{"formula": "Al₂O₃–SiO₂–TiO₂ glass (57.5 mol% Al₂O₃, 25.2 mol% SiO₂, 17.3 mol% TiO₂)", "xc": "r2SCAN+rVV10", "remark": "a learned potential made the glass", "mean Born effective charge (BEC) on aluminum atoms [e]": 2.85, "mean Born effective charge (BEC) on oxygen atoms [e]": -1.86, "mean Born effective charge (BEC) on silicon atoms [e]": 3.25, "mean Born effective charge (BEC) on titanium atoms [e]": 4.04}